Calculated properties

Task: estimate the LDA (VWN) result for BaSrIn<sub>4</sub>P<sub>4</sub> in P2/m, No. 10 (remark: doubtful: it includes the strain energy of another functional's geometry).
Answer: formation energy referenced to the R-3m phases of SrIn<sub>2</sub>P<sub>2</sub> and BaIn<sub>2</sub>P<sub>2</sub> 3.950 meV per atom